Simulation summary

HSE06 run on one N atom replacing one O atom in a-InGaZnO4, O site, host distances d(O–Ga) = 1.88, 1.96 Å, d(O–Zn) = 2.08 Å, d(O–In) = 2.28 Å, E_F = E_CBM, μ = ½E(N2) and ½E(O2) (remark: a learned potential made the glass; not checked against measurements, and a related check on crystals missed; one site in one model) finished: E_f (q = +1) = 5.23 eV, E_f (q = -1) = 3.75 eV
r²SCAN+rVV10//rev-vdW-DF2 run on CFC(O)O adsorbed on the Ru(0001) surface (remark: the same calculation in rev-vdW-DF2 missed its lab check) finished: E_f (vs. H2O(g), CH4(g), HF(g), H2(g)) = 3.80 eV
optB88-vdW//rev-vdW-DF2 run on SiHOC(CH3)(CHC(CH3)(O)) adsorbed on Mo(111) (remark: the same calculation in rev-vdW-DF2 missed its lab check) finished: E_f (vs. CH4(g), H2O(g), SiH4(g), H2(g)) = 0.85 eV